DFT results

crystal & space group & system & theory & remark & acceptor ionization energy [eV] & trap depth of the deepest defect level, relative to the nearest band edge [eV] \\
\hline
Ga$_{2}$Te$_{3}$ (gallium telluride) & Cc & phosphorus incorporated on the tellurium sublattice (P$_\text{Te}$) & a hydrogen-like model (on r2SCAN+rVV10's band mass) & a hydrogen-like estimate & 0.03 & 0.03 \\
Zn$_{2}$Si$_{2}$SbAs$_{3}$ & C2 & gallium incorporated on the silicon sublattice (Ga$_\text{Si}$) & a hydrogen-like model (on r2SCAN's band mass) & a hydrogen-like estimate & 0.02 & 0.02 \\
Cd4Te3Se & Pmm2 & Cu on Cd's site & r2SCAN+rVV10, against HSE06's band edges & - & 0.59 & 0.59 \\
MgZnSe$_{2}$ (magnesium zinc selenide) & Pmn2$_{1}$ & copper incorporated on the zinc sublattice (Cu$_\text{Zn}$) & r2SCAN+rVV10, against HSE06's band edges & - & 1.58 & 1.40 \\